Simulation summary

- Pt4HfS4Se6 [C2/m, #12], two-dimensional (2D) nanosheet, 2-layer slab: rVV10 cleavage energy Ecl 0.47 J/m2
- nickel metavanadate [Amm2, #38]: MS-PBEl computed largest gap near EF 1.130 eV, computed gap between the highest occupied and lowest unoccupied levels 1.130 eV
- Ge2N2O [Cm, #8], Na substituting for Ge (Na_Ge), 1-in-12 replacement: HSE06 computed largest gap near EF 1.428 eV, computed gap between the highest occupied and lowest unoccupied levels 1.383 eV, total magnetization of the cell 3 μ_B, max. atomic spin moment ms 0.708 μ_B
- L12 Tl3Yb (111), d_slab = 10.9 Å: r2SCAN (remark: doubtful) density of states within about 0.2 eV of the Fermi energy 0.679 states/eV per atom
- Sr3SiO [Pnma, #62]: BLYP (remark: doubtful: it includes the strain energy of another functional's geometry) formation energy per atom -1.39 eV per atom
- Hf5NbC3 [P31m]: HSE06 atomic volume 16.1 Å^3/atom
- ZnPdRh2Sc4 [R-3m, #166]: HSE06 density of states within about 0.4 eV of the Fermi energy 0.449 states/eV per atom
- MgLiCsS2 (100) [I-4m2, #119], d_slab = 6.2 Å: SCAN+rVV10 ionization energy 4.59 eV
- rutile germania [P42/mnm, #136], Ir substituting for Ge (Ir_Ge), 1-in-8 replacement: PET-OMat-S+D3(BJ) (machine-learned potential) substitutional energy 3.46 eV
- IrCoF6 [R-3, #148], neutral Co antisite on the Ir site (Co_Ir), periodic cell with 32 atoms: HSE06 (remark: doubtful: the run may have ended in a false, metastable or unconverged electronic or spin state) total magnetization of the cell 16 μ_B, max. atomic spin moment ms 3.243 μ_B
- Hf6BGe2 [P31m, #157], neutral Hf vacancy (V_Hf) (11-fold site), 27 atoms per supercell, pure elements as reference: r2SCAN formation enthalpy 3.74 eV
- CuPdLaCa [Amm2, #38], Ba substituting for La (Ba_La), 1-in-6 replacement: r2SCAN lattice constant a 4.422 angstrom, b 4.085 angstrom, length of lattice vector c 11.05 angstrom, ⟨d⟩ from the doped site to its 7 NNs 3.224 angstrom, relative change in volume per atom 1.807 %
- AuV [P21/m, #11]: PBEsol minimum nearest-neighbour distance 2.470 angstrom
- CaCs2Cl2I2 [I4/mmm, #139]: HSE06 reciprocal of the direction-averaged inverse hole effective mass 1.316 mₑ
- WIrCo2, (010) film, about 9 Å thick ({10-10} on the underlying hexagonal axes), with Ru for the outermost Ir: HSE06 magnetization M 0.90 Bohr magnetons per atom
- Al2Zn4Ca [I4/mmm, #139]: MACE-MPA-0 (machine-learned potential) frequency of the lowest Γ-point optical mode (negative values denote imaginary frequencies) 75.33 cm⁻¹